Calculated properties

compound, space group, theory, hole mass (harmonic mean over directions) [m_e]
Ga₄Al₄P₅As₃, No. 25, BLYP, 0.253